DFT results

Task: estimate the rev-vdW-DF2//r²SCAN+rVV10 result for the reaction SiMe3Cl → C3H8ClSi* + H* (by C-H scission; SiMe3Cl = chlorotrimethylsilane) on bare Ru(0001) slab (1.01 nm² cell) (remark: not checked against measurements).
Answer: ΔEr for forming the adsorbed products from the non-interacting reactants, with the surface annealed -1.24 eV

Task: estimate the rev-vdW-DF2 result for scission of surface-bound SiBr2CH3 into surface-bound CH3 and SiBr2 on Mo(110) (remark: not checked against measurements).
Answer: ΔE of reaction with adsorbates at infinite separation -1.45 eV